We ran r²SCAN on AgAl2CuS4 (0 0 1) in #121 and found that its E_surf is 0.6 J m-2.
When GeLiSbTe3 (0001) in #156 is calculated with r²SCAN+rVV10, the E_surf is 0.4 J m-2.
When pyrochlore dysprosium stannate (3 3 1) is calculated with r²SCAN (remark: may be polar), the E_surf is 1.6 J m-2.
We ran r²SCAN on ordered ScSe0.75S0.25 (0 1 0) in #65 and found that its E_surf is 0.5 J m-2.
We ran r²SCAN on Ga5Mn2 (1 0 0) in #127 and found that its E_surf is 1.0 J m-2.
When the (10-1) surface of Dy6IrSe5 in C2/m is calculated with r²SCAN, the E_surf is 0.8 J m-2.
We ran r²SCAN+U+rVV10 on the (10-11) surface of PbMn2Cl6 in P-31m and found that its E_surf is 0.3 J m-2.
When Cu2NaTe2 (10-12) in #164 is calculated with r²SCAN+rVV10, the E_surf is 0.5 J m-2.
When PbTe3 (1 0 -1) in #11 is calculated with r²SCAN+rVV10, the E_surf is 0.3 J m-2.
We ran r²SCAN+rVV10 on the (120) surface of YAlO3 in Pnma and found that its E_surf is 2.1 J m-2.
We ran r²SCAN on Cu2In2S3Se (2 0 -1) in #5 and found that its E_surf is 0.5 J m-2.
We ran r²SCAN+rVV10 on As12Sn3Sr14 (10-14) in #146 and found that its E_surf is 0.8 J m-2.
We ran r²SCAN on CaLiP (1 1 1) in #62 and found that its E_surf is 0.9 J m-2.
We ran r²SCAN on the (01-12) surface of SrBiFeTiO6 in R3 (remark: may be polar) and found that its E_surf is 1.0 J m-2.
We ran r²SCAN on CIrV2 (20-21) in #194 and found that its E_surf is 2.7 J m-2.
We ran r²SCAN on tetragonal scheelite bismuth orthovanadate (1 1 4) (remark: perhaps lowered by a distortion) and found that its E_surf is 0.5 J m-2.